Computed values

Crystal, Case, Functional, Remark, Stable charge with the Fermi level at the VBM of amorphous InGaZnO4 [e], Stable charge with the Fermi level at the CBM of amorphous InGaZnO4 [e]
N replacing O near the interface of an amorphous Al2O3 layer on amorphous InGaZnO4, "within non-crystalline Al2O3, 2.7 Å from interface no. 1", r2SCAN, one site in one model; shallow levels aren't counted; includes a wider rearrangement of the stack; a more oxidized form may be more stable; its depth differs with its charge, 5, -1
V_O + SH complex near the a-SiO2/a-InGaZnO4 interface, "within non-crystalline InGaZnO4, 1.3 Å from interface no. 1", HSE06, one site in one model; shallow levels aren't counted; the passivant doesn't stay bonded at the defect; includes a wider rearrangement of the stack; a more oxidized form may be more stable, 6, 1
an O vacancy with added 2 F near the interface of amorphous HfO2 on amorphous InGaZnO4, 2.0 Å into the amorphous InGaZnO4 from interface 2, HSE06, one site in one model; shallow levels aren't counted; the defect moves or rebonds away from this site, 2, 0.00